Calculated properties

formula  space group  case  functional  remark  result
tetragonal lithium thiogallate  #122  -  HSE06  -  formation energy from the elements -1.1 eV/atom
monoclinic In3Al2P5  #12  -  r2SCAN  -  DOS within ~0.2 eV of E_F 0.402 states/eV per atom
monoclinic Co2PdPtFe8  #12  -  PBEsol+DMFT  -  computed energy gap 0.0 eV
monoclinic RhTeBr  #12  -  r2SCAN+D3(BJ)  -  a 13.39 Å; lattice parameter b 3.729 Å; length of lattice vector c 6.802 Å; crystal density 6.877 g/cm^3; avg. NN distance r_NN 2.592 Å; lattice angle β of the conventional cell 118.0 °
rhombohedral Sn8Si7C  #160  -  r2SCAN  -  a 4.166 Å; length of lattice vector c 82.34 Å; crystal density 4.662 g/cm^3; avg. NN distance r_NN 2.480 Å
triclinic Al5GaN5As  #1  biaxially strained by -1.2% in the (001) plane  r2SCAN+D3(BJ)-ATM  -  effective mass of electrons 0.27 mₑ
monoclinic RuNiGeSi  #4  -  LDA  doubtful: the average over energy may be far from the value at the Fermi level itself, and can even change the other way  DOS within ~0.2 eV of E_F 0.219 states/eV per atom
tetragonal Fe9Co2Mn  #123  -  HSE06  -  average volume per atom 13 Å^3/atom